DFT results

When rhombohedral Al6Ge5 in #167 is calculated with PBEsol, the mean electron mass is 0.19 electron masses.
When monoclinic AgCdAlTe3 in #8 (biaxially strained by -0.8% in the (001) plane) is calculated with r²SCAN, the mean electron mass is 0.13 electron masses.
We ran HLE17 on NiAs-type MgTe in #194 (+0.5% uniaxial strain parallel to [1-100]) and found that its mean electron mass is 0.31 electron masses.
When rhombohedral Sr3In4O9 in #155 is calculated with EV93, the mean electron mass is 0.32 electron masses.
When monoclinic Cu3AgCd2Si2S4Te4 in #5 is calculated with r²SCAN, the mean electron mass is 0.18 electron masses.
When tetragonal KNa2VSe4 in #121 is calculated with PBEsol, the mean electron mass is 0.90 electron masses.
We ran optB86b-vdW on orthorhombic Pb2CdS2Se in #44 (shear strain of +2.25% between the [001] and [100] directions) and found that its mean electron mass is 0.18 electron masses.
We ran MGGAC on triclinic C54H58Sn2 in #2 (remark: doubtful) and found that its mean electron mass is 1.27 electron masses.